First-principles data

saddle point for the gas-phase WO(NH2)2F2 + NH3 → WO(NH2)3F + HF protonolysis reaction, via the spin-singlet route | ωB97X-D3(BJ) | H-F distance (forming bond): 1.01 Å | H-F Mayer bond order (forming bond): 0.73